Task: estimate the PBEsol+DMFT result for LiO$_6$Pb$_2$Ru (space group I4/m).
Answer: highest long-lived on-site d-electron moment in the paramagnetic (PM) phase 0.431 Bohr magnetons, max. instantaneous d moment 1.727 Bohr magnetons and mass enhancement factor 1.254

Q: What does PBEsol+DMFT give for Pd$_5$S (space group C2/m)?
A: The highest long-lived on-site d-electron moment in the paramagnetic (PM) phase is 0.054 Bohr magnetons, the max. instantaneous d moment is 0.725 Bohr magnetons and the mass enhancement factor is 1.110.